First-principles data

Calculations on the gas-phase reaction Se(hmds)2 → Se(hmds) + hmds (hmds: bis(trimethylsilyl)amido) with PBE0-D3(BJ) yield a Se-N internuclear distance to the outgoing ligand in the undissociated reactant of 1.857 Å, a total Wiberg-Mayer bond order to the dissociating ligand of 0.93, a relaxed force constant of the bond that breaks of 277 N/m, a total Bader charge of the departing ligand in the reactant complex of -0.35 e and a non-ZPE-corrected dissociation energy to fragments in their unrelaxed geometries of 260 kJ/mol.

With PBE0-D3(BJ), we obtain for the gas-phase reaction Se(NHMe)2 → Se(NHMe) + NHMe a Se-N internuclear distance to the outgoing ligand in the undissociated reactant of 1.832 Å, a total Wiberg-Mayer bond order to the dissociating ligand of 0.95, a relaxed force constant of the bond that breaks of 270 N/m, a total Bader charge of the departing ligand in the reactant complex of -0.37 e and a non-ZPE-corrected dissociation energy to fragments in their unrelaxed geometries of 228 kJ/mol.

Calculations on the gas-phase reaction SeH(NH2) → SeH + NH2 with PBE0-D3(BJ) yield a Se-N internuclear distance to the outgoing ligand in the undissociated reactant of 1.843 Å, a total Wiberg-Mayer bond order to the dissociating ligand of 1.00, a relaxed force constant of the bond that breaks of 282 N/m, a total Bader charge of the departing ligand in the reactant complex of -0.32 e and a non-ZPE-corrected dissociation energy to fragments in their unrelaxed geometries of 264 kJ/mol.